Relaxed structures from a DFT study of Al on Si's site at the 90° Shockley partial in Si (Fd-3m)

They can include metastable forms and reference structures, such as a clean host or a free molecule. Learned potentials proposed many of the starting structures, and made any amorphous part.

The defect in the dipole's cell (AlSi575, charge -1), relaxed in r2SCAN:
576
Lattice="18.8433 -18.9121 -0.0004 21.0148 18.9121 -0.0003 0 0 15.3992" pbc="T T T"
Si 23.084 -12.99 0.045
Si 18.67 -12.202 0.042
Si 25.256 -12.155 0.036
Si 11.93 -9.849 0.035
Si 14.169 -9.048 0.001
Si 9.705 -5.786 0.05
Si 30.717 5.798 0.047
Si 26.254 9.061 0.001
Si 21.784 9.853 -0.002
Si 28.494 9.86 0.035
Si 15.164 12.173 0.044
Si 21.752 12.213 0.043
Si 17.34 13.002 0.046
Si 21.006 -16.151 0.107
Si 16.552 -15.35 0.097
Si 16.455 -12.99 0.051
Si 7.475 -6.653 0.055
Si 9.696 -3.37 0.07
Si 31.768 -2.889 0.14
Si 5.067 -2.746 0.113
Si 35.356 2.755 0.113
Si 8.647 2.897 0.128
Si 30.726 3.383 0.068
Si 4.339 3.569 0.104
Si 32.948 6.665 0.054
Si 23.967 13.001 0.052
Si 17.253 15.355 0.101
Si 23.871 15.361 0.098
Si 19.426 16.163 0.103
Si 37.944 -0.393 0.198
Si 2.48 0.404 0.2
Si 4.738 -0.391 0.265
Si 35.685 0.398 0.268
Si 31.323 -0.609 0.536
Si 9.09 0.619 0.534
Si 29.04 -0.6 1.385
Si 11.36 0.628 1.422
Si 28.624 -2.863 1.729
Si 15.746 -0.397 1.687
Si 22.419 -0.386 1.746
Si 18.008 0.395 1.748
Si 24.683 0.405 1.685
Si 26.379 -5.914 1.843
Si 26.427 -3.572 1.774
Si 13.149 -3.473 1.823
Si 19.904 -3.54 1.822
Si 15.45 -2.742 1.816
Si 22.14 -2.735 1.811
Si 18.287 2.744 1.811
Si 24.975 2.751 1.813
Si 11.776 2.91 1.782
Si 27.276 3.484 1.821
Si 13.992 3.594 1.799
Si 20.524 3.55 1.822
Si 14.054 5.932 1.84
Si 11.913 9.795 1.848
Si 15.295 -9.839 1.931
Si 21.949 -9.842 1.915
Si 28.522 -9.796 1.863
Si 17.527 -9.054 1.917
Si 24.144 -9.034 1.905
Si 30.735 -6.809 1.861
Si 17.562 -6.691 1.874
Si 24.174 -6.688 1.861
Si 13.085 -5.854 1.879
Si 19.795 -5.9 1.864
Si 20.631 5.91 1.864
Si 27.337 5.864 1.878
Si 16.259 6.705 1.862
Si 22.864 6.702 1.873
Si 9.686 6.8 1.857
Si 16.279 9.049 1.907
Si 22.897 9.065 1.918
Si 18.475 9.856 1.917
Si 25.128 9.85 1.931
Si 17.692 -16.143 2.03
Si 19.889 -15.349 2.023
Si 13.09 -13.019 1.985
Si 19.786 -12.993 1.973
Si 15.317 -12.21 1.97
Si 21.983 -12.197 1.963
Si 10.814 -9.025 1.961
Si 10.827 -6.62 1.962
Si 32.905 -5.974 1.972
Si 6.317 -5.885 1.985
Si 6.245 -3.512 2.025
Si 34.992 -2.763 2.029
Si 8.465 -2.648 2.031
Si 31.955 2.652 2.029
Si 5.437 2.769 2.04
Si 34.175 3.521 2.023
Si 7.566 3.661 2.04
Si 7.508 5.992 1.967
Si 29.596 6.63 1.961
Si 29.609 9.035 1.961
Si 18.438 12.21 1.966
Si 25.105 12.221 1.971
Si 20.636 13.004 1.974
Si 20.533 15.36 2.024
Si 22.73 16.153 2.03
Si 32.86 -3.638 2.054
Si 1.407 -0.4 2.118
Si 39.013 0.409 2.118
Si 34.613 -0.419 2.212
Si 5.804 0.422 2.214
Si 8.085 -0.31 2.393
Si 32.331 0.313 2.4
Si 12.375 -0.304 3.417
Si 28.057 0.306 3.411
Si 25.762 -0.398 3.584
Si 14.669 0.404 3.586
Al 29.654 -3.745 3.716
Si 16.553 -3.539 3.746
Si 23.214 -3.527 3.739
Si 18.815 -2.751 3.742
Si 25.439 -2.742 3.711
Si 12.025 -2.646 3.739
Si 19.086 -0.4 3.678
Si 21.342 0.408 3.677
Si 28.398 2.649 3.738
Si 14.999 2.747 3.715
Si 21.611 2.76 3.742
Si 17.221 3.539 3.739
Si 23.874 3.548 3.745
Si 10.773 3.759 3.733
Si 18.64 -9.841 3.847
Si 25.219 -9.836 3.834
Si 27.409 -9.057 3.788
Si 20.855 -9.047 3.836
Si 14.199 -6.667 3.808
Si 20.89 -6.688 3.793
Si 27.431 -6.744 3.768
Si 29.649 -6.111 3.774
Si 16.454 -5.902 3.793
Si 23.106 -5.884 3.781
Si 17.324 5.896 3.782
Si 23.971 5.912 3.793
Si 10.78 6.064 3.771
Si 13 6.741 3.769
Si 19.538 6.701 3.793
Si 26.225 6.679 3.807
Si 12.999 9.06 3.79
Si 19.569 9.06 3.837
Si 15.196 9.839 3.836
Si 21.784 9.853 3.848
Si 16.551 -15.35 3.947
Si 16.455 -12.99 3.901
Si 23.078 -12.997 3.895
Si 18.67 -12.202 3.892
Si 25.249 -12.166 3.885
Si 11.93 -9.849 3.885
Si 14.169 -9.048 3.851
Si 7.474 -6.654 3.904
Si 9.705 -5.786 3.899
Si 9.695 -3.37 3.919
Si 30.727 3.378 3.919
Si 30.717 5.794 3.898
Si 32.948 6.664 3.904
Si 26.254 9.059 3.851
Si 28.494 9.859 3.885
Si 15.162 12.173 3.888
Si 21.752 12.213 3.893
Si 17.337 13.004 3.897
Si 23.967 13 3.901
Si 23.87 15.36 3.947
Si 21.003 -16.154 3.956
Si 31.844 -2.854 4.004
Si 5.066 -2.747 3.962
Si 37.94 -0.394 4.049
Si 2.478 0.402 4.049
Si 35.354 2.755 3.962
Si 8.647 2.898 3.978
Si 4.335 3.564 3.954
Si 17.237 15.357 3.956
Si 19.415 16.16 3.957
Si 4.737 -0.391 4.115
Si 35.68 0.398 4.113
Si 31.344 -0.607 4.396
Si 9.09 0.62 4.384
Si 29.061 -0.619 5.279
Si 11.36 0.628 5.271
Si 15.746 -0.397 5.536
Si 24.683 0.403 5.533
Si 22.42 -0.386 5.596
Si 18.008 0.395 5.597
Si 11.776 2.91 5.631
Si 13.992 3.594 5.648
Si 28.522 -9.795 5.709
Si 30.737 -6.807 5.708
Si 17.563 -6.691 5.723
Si 24.175 -6.688 5.711
Si 13.085 -5.854 5.729
Si 19.795 -5.899 5.712
Si 26.38 -5.913 5.683
Si 26.439 -3.571 5.659
Si 13.149 -3.473 5.672
Si 19.904 -3.54 5.67
Si 28.637 -2.878 5.685
Si 15.45 -2.742 5.664
Si 22.14 -2.736 5.659
Si 18.287 2.744 5.66
Si 24.977 2.75 5.664
Si 27.277 3.484 5.671
Si 20.523 3.55 5.671
Si 14.054 5.932 5.689
Si 20.631 5.91 5.713
Si 27.338 5.864 5.727
Si 16.259 6.705 5.712
Si 22.864 6.702 5.722
Si 9.686 6.801 5.708
Si 11.912 9.797 5.726
Si 13.092 -13.015 5.835
Si 19.786 -12.993 5.823
Si 15.318 -12.208 5.82
Si 21.983 -12.197 5.813
Si 15.296 -9.837 5.78
Si 21.949 -9.842 5.766
Si 17.527 -9.054 5.767
Si 10.814 -9.024 5.811
Si 24.144 -9.034 5.753
Si 10.827 -6.62 5.811
Si 32.91 -5.977 5.819
Si 6.317 -5.885 5.835
Si 7.508 5.992 5.816
Si 29.596 6.63 5.811
Si 16.279 9.049 5.755
Si 29.609 9.035 5.81
Si 22.897 9.065 5.767
Si 18.475 9.856 5.767
Si 25.128 9.85 5.78
Si 18.438 12.21 5.815
Si 25.105 12.221 5.82
Si 20.636 13.004 5.824
Si 17.692 -16.143 5.88
Si 19.889 -15.349 5.873
Si 32.884 -3.643 5.903
Si 6.245 -3.512 5.874
Si 35.007 -2.761 5.91
Si 8.465 -2.648 5.881
Si 31.958 2.666 5.886
Si 5.437 2.769 5.889
Si 34.179 3.525 5.874
Si 7.566 3.661 5.891
Si 20.533 15.36 5.874
Si 22.73 16.153 5.88
Si 1.407 -0.399 5.968
Si 39.012 0.409 5.967
Si 34.618 -0.414 6.066
Si 5.804 0.422 6.063
Si 8.085 -0.31 6.243
Si 32.341 0.335 6.248
Si 12.374 -0.304 7.266
Si 28.051 0.326 7.256
Si 25.758 -0.396 7.435
Si 14.669 0.404 7.435
Si 19.085 -0.4 7.527
Si 21.341 0.408 7.526
Si 27.425 -9.044 7.637
Si 20.887 -6.689 7.643
Si 27.429 -6.723 7.614
Si 29.649 -6.045 7.615
Si 16.454 -5.902 7.642
Si 23.101 -5.885 7.63
Si 29.645 -3.737 7.598
Si 16.552 -3.54 7.595
Si 23.193 -3.527 7.596
Si 18.814 -2.751 7.591
Si 25.41 -2.74 7.564
Si 12.024 -2.646 7.588
Si 14.999 2.747 7.565
Si 28.395 2.664 7.595
Si 21.611 2.76 7.591
Si 17.221 3.539 7.588
Si 23.873 3.549 7.594
Si 10.774 3.758 7.583
Si 17.324 5.896 7.632
Si 23.971 5.912 7.642
Si 10.78 6.062 7.62
Si 13.003 6.729 7.625
Si 19.538 6.701 7.642
Si 13.007 9.046 7.647
Si 23.084 -12.99 7.744
Si 18.67 -12.201 7.742
Si 25.256 -12.155 7.735
Si 11.93 -9.848 7.735
Si 18.639 -9.841 7.697
Si 25.229 -9.821 7.683
Si 14.169 -9.047 7.701
Si 20.854 -9.047 7.686
Si 14.199 -6.667 7.658
Si 9.705 -5.786 7.748
Si 30.717 5.8 7.75
Si 26.225 6.68 7.656
Si 19.57 9.06 7.686
Si 26.254 9.06 7.7
Si 15.199 9.835 7.688
Si 21.784 9.853 7.697
Si 28.494 9.86 7.734
Si 15.167 12.171 7.735
Si 21.752 12.214 7.742
Si 17.342 13.002 7.749
Si 21.006 -16.151 7.806
Si 16.553 -15.349 7.798
Si 16.455 -12.989 7.751
Si 7.474 -6.653 7.754
Si 9.695 -3.37 7.768
Si 31.778 -2.888 7.829
Si 5.067 -2.746 7.812
Si 35.357 2.757 7.812
Si 8.647 2.897 7.828
Si 30.725 3.387 7.772
Si 4.339 3.569 7.803
Si 32.948 6.666 7.754
Si 23.967 13.001 7.751
Si 17.261 15.356 7.817
Si 23.871 15.361 7.797
Si 19.432 16.163 7.816
Si 37.946 -0.393 7.901
Si 2.479 0.404 7.899
Si 4.737 -0.391 7.964
Si 35.687 0.402 7.964
Si 31.335 -0.608 8.232
Si 9.09 0.619 8.233
Si 29.06 -0.615 9.11
Si 11.36 0.627 9.121
Si 15.745 -0.398 9.384
Si 22.415 -0.385 9.446
Si 18.007 0.395 9.445
Si 24.679 0.406 9.381
Si 26.374 -5.92 9.536
Si 26.434 -3.58 9.493
Si 13.147 -3.474 9.521
Si 19.894 -3.54 9.524
Si 28.653 -2.898 9.492
Si 15.447 -2.743 9.513
Si 22.127 -2.733 9.513
Si 18.287 2.744 9.509
Si 24.973 2.753 9.514
Si 11.777 2.909 9.482
Si 27.272 3.494 9.522
Si 13.993 3.59 9.501
Si 20.523 3.551 9.52
Si 14.056 5.926 9.543
Si 15.294 -9.838 9.63
Si 21.949 -9.842 9.615
Si 28.522 -9.794 9.56
Si 17.526 -9.054 9.617
Si 24.145 -9.034 9.603
Si 30.736 -6.785 9.554
Si 17.56 -6.691 9.573
Si 24.168 -6.689 9.56
Si 13.085 -5.854 9.578
Si 19.793 -5.9 9.562
Si 20.631 5.91 9.562
Si 27.335 5.872 9.58
Si 16.26 6.703 9.563
Si 22.863 6.703 9.571
Si 9.688 6.801 9.557
Si 16.282 9.047 9.606
Si 22.897 9.066 9.616
Si 11.907 9.809 9.563
Si 18.478 9.854 9.618
Si 25.128 9.853 9.628
Si 17.694 -16.142 9.73
Si 19.891 -15.348 9.723
Si 13.09 -13.017 9.685
Si 19.787 -12.992 9.673
Si 15.317 -12.209 9.67
Si 21.984 -12.196 9.663
Si 10.814 -9.024 9.661
Si 10.827 -6.619 9.661
Si 32.916 -5.98 9.667
Si 6.318 -5.884 9.684
Si 32.857 -3.646 9.743
Si 6.246 -3.511 9.723
Si 34.989 -2.759 9.742
Si 8.467 -2.647 9.73
Si 31.957 2.659 9.731
Si 5.439 2.771 9.739
Si 34.178 3.523 9.724
Si 7.567 3.663 9.74
Si 7.509 5.995 9.666
Si 29.595 6.634 9.662
Si 29.609 9.037 9.661
Si 18.441 12.209 9.666
Si 25.105 12.223 9.669
Si 20.639 13.004 9.675
Si 20.543 15.36 9.73
Si 22.737 16.154 9.733
Si 1.411 -0.398 9.819
Si 39.016 0.41 9.819
Si 34.619 -0.411 9.913
Si 5.805 0.424 9.913
Si 8.086 -0.31 10.093
Si 32.336 0.32 10.094
Si 12.375 -0.305 11.116
Si 28.049 0.318 11.105
Si 25.754 -0.393 11.282
Si 14.67 0.4 11.286
Si 29.65 -3.744 11.431
Si 16.546 -3.54 11.445
Si 23.201 -3.527 11.437
Si 18.804 -2.75 11.441
Si 25.425 -2.739 11.41
Si 12.025 -2.647 11.439
Si 19.081 -0.399 11.377
Si 21.336 0.41 11.376
Si 15.001 2.741 11.415
Si 28.395 2.661 11.436
Si 21.608 2.762 11.441
Si 17.222 3.538 11.439
Si 23.87 3.552 11.443
Si 10.774 3.758 11.433
Si 18.64 -9.841 11.547
Si 25.228 -9.821 11.534
Si 20.854 -9.047 11.535
Si 27.425 -9.045 11.488
Si 14.197 -6.668 11.508
Si 20.886 -6.688 11.492
Si 27.427 -6.724 11.467
Si 29.648 -6.05 11.471
Si 16.452 -5.903 11.493
Si 23.101 -5.884 11.48
Si 17.326 5.895 11.482
Si 23.969 5.915 11.492
Si 10.78 6.064 11.47
Si 13.001 6.739 11.469
Si 19.54 6.699 11.493
Si 26.221 6.689 11.505
Si 13.002 9.06 11.49
Si 19.572 9.058 11.537
Si 26.252 9.066 11.55
Si 15.199 9.837 11.536
Si 21.786 9.853 11.548
Si 16.553 -15.349 11.647
Si 16.455 -12.989 11.601
Si 23.084 -12.989 11.594
Si 18.671 -12.201 11.591
Si 25.257 -12.155 11.585
Si 11.929 -9.849 11.585
Si 14.168 -9.048 11.551
Si 7.474 -6.652 11.604
Si 9.706 -5.785 11.599
Si 9.696 -3.37 11.619
Si 30.727 3.381 11.619
Si 30.716 5.798 11.598
Si 32.948 6.664 11.604
Si 28.493 9.862 11.584
Si 15.166 12.171 11.588
Si 21.754 12.213 11.593
Si 17.34 13.002 11.597
Si 23.97 13.001 11.601
Si 23.877 15.361 11.648
Si 21.007 -16.15 11.656
Si 31.778 -2.887 11.683
Si 5.071 -2.745 11.662
Si 37.944 -0.392 11.749
Si 2.482 0.405 11.749
Si 35.357 2.757 11.662
Si 8.648 2.898 11.678
Si 4.34 3.57 11.654
Si 17.242 15.356 11.658
Si 19.419 16.162 11.658
Si 4.74 -0.39 11.814
Si 35.685 0.401 11.816
Si 31.333 -0.607 12.085
Si 9.09 0.62 12.083
Si 29.059 -0.613 12.962
Si 11.36 0.627 12.971
Si 15.745 -0.399 13.237
Si 24.676 0.409 13.231
Si 26.432 -3.58 13.345
Si 28.65 -2.899 13.319
Si 22.413 -0.384 13.293
Si 18.007 0.394 13.298
Si 11.777 2.909 13.331
Si 13.994 3.589 13.346
Si 28.522 -9.795 13.412
Si 30.735 -6.784 13.414
Si 17.56 -6.692 13.423
Si 24.168 -6.689 13.411
Si 13.085 -5.854 13.429
Si 19.792 -5.9 13.412
Si 26.374 -5.92 13.389
Si 13.148 -3.474 13.373
Si 19.893 -3.54 13.367
Si 15.448 -2.743 13.366
Si 22.125 -2.733 13.353
Si 18.287 2.744 13.361
Si 24.973 2.755 13.361
Si 27.27 3.499 13.363
Si 20.523 3.551 13.372
Si 14.057 5.926 13.385
Si 20.631 5.91 13.414
Si 27.334 5.876 13.422
Si 16.26 6.703 13.411
Si 22.864 6.703 13.423
Si 9.688 6.801 13.407
Si 11.906 9.81 13.413
Si 13.09 -13.018 13.534
Si 19.787 -12.992 13.523
Si 15.317 -12.21 13.52
Si 21.984 -12.196 13.513
Si 15.294 -9.839 13.48
Si 21.949 -9.841 13.465
Si 17.526 -9.055 13.467
Si 10.814 -9.024 13.511
Si 24.145 -9.034 13.454
Si 10.827 -6.619 13.511
Si 32.915 -5.979 13.52
Si 6.318 -5.884 13.535
Si 7.509 5.995 13.516
Si 29.595 6.633 13.51
Si 16.281 9.048 13.456
Si 29.609 9.037 13.51
Si 22.897 9.066 13.468
Si 18.478 9.854 13.466
Si 25.128 9.852 13.481
Si 18.44 12.209 13.515
Si 25.106 12.222 13.521
Si 20.638 13.004 13.523
Si 17.694 -16.142 13.58
Si 19.891 -15.348 13.573
Si 32.854 -3.647 13.601
Si 6.247 -3.511 13.575
Si 34.986 -2.76 13.592
Si 8.467 -2.647 13.581
Si 31.957 2.656 13.58
Si 5.438 2.771 13.589
Si 34.178 3.522 13.574
Si 7.567 3.663 13.59
Si 20.54 15.361 13.572
Si 22.735 16.154 13.578
Si 1.411 -0.398 13.667
Si 39.016 0.41 13.667
Si 34.618 -0.412 13.764
Si 5.806 0.424 13.764
Si 8.086 -0.31 13.943
Si 32.336 0.318 13.949
Si 28.041 0.344 14.943
Si 12.374 -0.305 14.966
Si 25.752 -0.392 15.129
Si 14.669 0.404 15.136
Si 19.085 -0.4 15.228
Si 21.341 0.408 15.228
Si 27.425 -9.044 15.34
Si 20.887 -6.689 15.342
Si 27.428 -6.723 15.32
Si 29.647 -6.043 15.328
Si 16.453 -5.903 15.343
Si 23.101 -5.884 15.331
Si 29.636 -3.735 15.267
Si 16.552 -3.54 15.297
Si 23.189 -3.526 15.278
Si 18.814 -2.751 15.293
Si 25.405 -2.737 15.254
Si 12.025 -2.646 15.29
Si 14.999 2.747 15.265
Si 28.392 2.676 15.275
Si 21.611 2.76 15.292
Si 17.221 3.539 15.289
Si 23.872 3.55 15.295
Si 10.774 3.757 15.282
Si 17.324 5.896 15.332
Si 23.971 5.913 15.342
Si 10.78 6.062 15.32
Si 13.003 6.729 15.312
Si 19.539 6.701 15.343
Si 13.007 9.045 15.331
Si 18.639 -9.842 15.396
Si 25.229 -9.821 15.384
Si 20.853 -9.047 15.385
Si 14.199 -6.667 15.358
Si 26.225 6.68 15.357
Si 19.57 9.059 15.387
Si 15.198 9.837 15.385
